r²SCAN gives a manganese atom occupying a cobalt lattice site (site 1 of 2) in Fe13Co2Ni (space group P4/mmm) (1 in 4) a density of states within about 0.4 eV of the Fermi level of 0.514 states/eV per atom, a spin polarisation near the Fermi level of -47.45 %, a net spin moment of the cell of 80.31 μB and a largest spin moment on one atom of 3.369 μB.
r²SCAN-L predicts that a sulfur atom occupying a nitrogen lattice site (site 4 of 5) in In3Ga3N5As (space group Cm) (1 in 15) has a density of states within about 0.4 eV of the Fermi level of 0.091 states/eV per atom.
HSE06 gives a hafnium atom occupying a niobium lattice site (site 1 of 2) in monoclinic Nb6C5 (space group C2/m) (1 in 18) a density of states within about 0.4 eV of the Fermi level of 0.269 states/eV per atom.
SOGGA gives IrCo10Ni3 (space group P3m1) a density of states within about 0.4 eV of the Fermi level of 1.074 states/eV per atom, a spin polarisation near the Fermi level of -47.84 % and a largest spin moment on one atom of 1.738 μB.